Computed values

Bi1 O3 Y1 in C2/c, Sn-for-Bi substitution (SnBi), substituted fraction x = 1/8 by DFT (r2SCAN) -> substitution energy 0.41 eV
Al4 Au1 La2 Pt3 in P-4m2, neutral La self-interstitial (La<sub>i</sub>), 40-atom host supercell, chemical potentials taken from the elemental phases by DFT (r2SCAN) -> formation energy 1.92 eV
Mg2Ta2O7 in P-1, (010) surface, 15.4 Å film by DFT-PBEsol -> theoretical smallest direct gap 4.072 eV
Ga1 N1 Ti2 in R3m, (11-20) slab, 4.4 Å thick film by DFT-PBEsol -> surface energy 2.32 J/m2
Al1 Mo1 W6 in C2/m by HISS -> volume 15.5 Å³/atom
YVO3 in Pnma, P substituting for O (5-fold site), 1 in 24 by DFT (r2SCAN) -> theoretical gap between filled and empty levels 0.000 eV
Fe2 In3 Sr1 in Cmcm, Cu-for-Fe substitution (CuFe), substituted fraction x = 1/8 by WC (remark: not the ground state) -> density of states within about 0.4 eV of the Fermi level 0.845 states/eV per atom, spin polarisation near the Fermi level -50.77 %, net spin moment of the cell 17.13 μB, largest spin moment on one atom 2.608 μB
Nb1 S6 Se2 W3 in Imm2 by DFT (LDA) (remark: doubtful) -> density of states within about 0.4 eV of the Fermi level 0.272 states/eV per atom
orthorhombic GeS, vanadium-for-Ge substitution, substituted fraction x = 1/16 by hybrid DFT (HSE06) (remark: doubtful) -> theoretical widest gap near the Fermi level 1.701 eV; vs lab value: undoped GeS (Pnma): band gap = 1.65 eV
Se6 V1 Zr2 in R-3 by r2SCAN+rVV10 -> density of states within about 0.4 eV of the Fermi level 0.459 states/eV per atom, spin polarisation near the Fermi level 72.76 %, largest spin moment on one atom 1.516 μB
keatite (SiO<sub>2</sub>), F-for-O substitution (FO) (site 1 of 3), substituted fraction x = 1/24 by r2SCAN0 (remark: doubtful: differences from other cells or methods may come from unequal k-meshes, smearings or other settings) -> largest spin moment on one atom 0.140 μB
Ga1 Mo1 O4 in I4<sub>1</sub>md, neutral Mo on the Ga site (MoGa), calculated in a cell of 36 atoms by DFT (r2SCAN) -> mean outward shift of the defect site's first shell of neighbours -0.003 Å, largest shift of a host atom 0.199 Å